First-principles data

At the r2SCAN+rVV10 level, cubic Cu<sub>3</sub>Au(111) with a cubic Ca(111) overlayer shows a work of separation of 2.31 J/m², a shortest distance across of 2.75 Å and a contact potential of -1.94 eV.
At the r2SCAN+rVV10 level, orthorhombic MoO<sub>3</sub>(100) with a cubic ScPd<sub>3</sub>(110) overlayer (remark: this method failed a lab check: work of separation) shows a work of separation of 2.00 J/m².
At the r2SCAN+rVV10 level, orthorhombic Gd<sub>3</sub>NbO<sub>7</sub>(010) with a cubic SrN<sub>2</sub>O<sub>6</sub>(100) overlayer shows a work of separation of 0.71 J/m², a shortest distance across of 2.30 Å and an interface dipole of 0.01 eV.
According to r2SCAN+rVV10, zircon-type ZrSiO<sub>4</sub>(100) with a rhombohedral Pt<sub>2</sub>Te<sub>3</sub>(0001) overlayer (remark: this method failed a lab check: work of separation) has a work of separation of 0.35 J/m².
At the r2SCAN+rVV10 level, P-3m1 Er2O2Se(01-11) on P-4m2 Ga2AsP(100) [zincblende (110)] shows a work of separation of 0.90 J/m², a shortest distance across of 2.03 Å and an interface dipole of -1.23 eV.
At the r2SCAN+rVV10 level, Pnma CaH2(001) on Imma NiFe2O4(011) [spinel (111)] shows a work of separation of 2.25 J/m², a shortest distance across of 0.99 Å and an interface dipole of -1.82 eV.
According to r2SCAN+rVV10, orthorhombic NaAlF<sub>4</sub>(010) with a tetragonal BiOF(001) overlayer has a work of separation of 0.38 J/m², a shortest distance across of 2.31 Å and an interface dipole of 0.15 eV.
At the r2SCAN+rVV10 level, I222 Ag2BaSnSe4(001) on Fm-3m NaBr(110) shows a work of separation of 0.30 J/m², a shortest distance across of 2.98 Å and an interface dipole of 0.97 eV.